Simulation summary

DFT (PBEsol) run on GaCu2ScO4 (space group P312) finished: total energy with respect to the P-3m1-ordered phase = 6.176 meV atom⁻¹, hole effective mass (harmonic mean over directions) = 2.610 m₀
RPBE run on ZrMo2N3 (space group P-6m2) (remark: doubtful: it includes the strain energy of another functional's geometry) finished: total energy with respect to the P-3m1-ordered phase = 2.238 meV atom⁻¹
optB88-vdW run on In2GaAlO4 (space group P-31m) (remark: doubtful: it includes the strain energy of another functional's geometry) finished: total energy with respect to the P-3m1-ordered phase = -4.073 meV atom⁻¹
DFT (PBEsol) run on LiSbTe2 (space group Pnnm) finished: total energy with respect to the P-3m1-ordered phase = 29.94 meV atom⁻¹
r2SCAN meta-GGA run on Mg2ZnO3 (space group P-6m2) finished: total energy with respect to the P-3m1-ordered phase = -2.486 meV atom⁻¹
rev-vdW-DF2 run on HfNb3S8 (space group C2/m) (remark: doubtful: it includes the strain energy of another functional's geometry) finished: total energy with respect to the P-3m1-ordered phase = 0.454 meV atom⁻¹
DFT-LDA run on ZrTaAlC (space group P63mc) (remark: doubtful) finished: total energy with respect to the P-3m1-ordered phase = -41.17 meV atom⁻¹
revPBE+D3 run on Cu2InAlO4 (space group P312) (remark: doubtful: it includes the strain energy of another functional's geometry) finished: total energy with respect to the P-3m1-ordered phase = -65.02 meV atom⁻¹
AM05 run on ZrHfN2 (space group P3m1) (remark: doubtful: it includes the strain energy of another functional's geometry) finished: total energy with respect to the P-3m1-ordered phase = -4.179 meV atom⁻¹
DFT (PBEsol) run on InYN2 (space group R-3m) finished: total energy with respect to the P-3m1-ordered phase = -13.85 meV atom⁻¹
DFT (PBEsol) run on Ti2CN (space group R-3m) (remark: doubtful: it includes the strain energy of another functional's geometry) finished: total energy with respect to the P-3m1-ordered phase = -19.33 meV atom⁻¹
SevenNet-l3i5 (machine-learned potential) run on AlNbHfC (space group P6_3mc) finished: total energy with respect to the P-3m1-ordered phase = -21.51 meV atom⁻¹
DFT (PBE) run on ScInCu2O4 (space group P312) finished: total energy with respect to the P-3m1-ordered phase = 17.53 meV atom⁻¹, hole effective mass (harmonic mean over directions) = 3.038 m₀
PW91 run on GaScN2 (space group P3m1) (remark: doubtful: it includes the strain energy of another functional's geometry) finished: total energy with respect to the P-3m1-ordered phase = 2.718 meV atom⁻¹
r2SCAN meta-GGA run on In2Cu3Li (space group P6_3/mmc) (remark: doubtful: it includes the strain energy of another functional's geometry) finished: total energy with respect to the P-3m1-ordered phase = -7.742 meV atom⁻¹
DFT (PBE) run on AlWTiC (space group P6_3mc) (remark: doubtful: it includes the strain energy of another functional's geometry) finished: total energy with respect to the P-3m1-ordered phase = -86.04 meV atom⁻¹
SCAN run on GaAlCu2O4 (space group P-31m) (remark: doubtful: it includes the strain energy of another functional's geometry) finished: total energy with respect to the P-3m1-ordered phase = -5.151 meV atom⁻¹
r2SCAN meta-GGA run on Zr2CN (space group R-3m) (remark: doubtful: it includes the strain energy of another functional's geometry) finished: total energy with respect to the P-3m1-ordered phase = -31.82 meV atom⁻¹
DFT-LDA run on MgZnO2 (space group R-3m) (remark: doubtful: it includes the strain energy of another functional's geometry) finished: total energy with respect to the P-3m1-ordered phase = -12.43 meV atom⁻¹